According to DD-PBE0, SnWMoS₆ (space group No. 8) has a computed minimum direct band gap of 0.784 eV.
According to GGA-PBEsol, Ag₂CdGeS₄ (space group No. 82) (+0.75% biaxial strain in the (001) plane) has an E_strain of 0.396 meV per atom and an average in-plane normal stress (+ tensile, − compressive) of 0.376 GPa.
According to GGA-PBEsol, MgHgTe2 (space group C2/m) has a crystallographic density Dx of 6.931 g/cm^3, a mean distance to the closest neighbouring atom of 2.752 Å, a unit-cell edge length b of 4.230 Å, a lattice angle β of the conventional cell of 100.5 ° and an average of the 4 shortest interatomic distances from the Te site of 2.901 Å.
According to SevenNet-0 (machine-learned potential), GeSn2 (space group P3m1) (+1.5% uniaxial strain along [0001]) has an E_strain of 0.751 meV per atom and a longitudinal stress in uniaxial tension (+) or compression (−) of 0.497 GPa.
According to SevenNet-0 (machine-learned potential), BaPdO₃ (space group No. 182) (remark: without LO-TO splitting) has a highest phonon wavenumber at q = 0 (without LO–TO splitting) of 582 cm⁻¹.
At the GGA-PBEsol level, VRu₃ (space group No. 194) shows a density of states within about 0.2 eV of the Fermi energy of 1.355 states/eV per atom.
At the MS0 level, SnPb₂GeSe₈ (space group No. 10) (remark: doubtful: it includes the strain energy of another functional's geometry) shows a formation energy from the elements of -0.1 eV/atom.
According to r²SCAN, Pb₃CdS₂Se₂ (space group No. 160) (+1.2% shear strain between [11-20] and [1-100]) (remark: without LO-TO splitting) has a highest phonon wavenumber at q = 0 (without LO–TO splitting) of 234 cm⁻¹.
According to SevenNet-l3i5 (machine-learned potential), Cs₂ZnCl₃F₂ (space group No. 38) has an elastic Debye temperature θD of 142.3 K.
According to GGA-PBEsol, HgZnCd2SSe3 (space group Cm) has a bulk elastic modulus of 57 GPa.
According to r2SCAN+SOC, La₃SeS₂ (space group No. 164) has a formation energy from the elements of -2.4 eV/atom.
According to r2SCAN+D3(BJ), C4O6 (space group P21/c) (at 8 GPa) has a lowest optical-branch frequency at the BZ center (negative for an imaginary mode) of 37.81 cm⁻¹.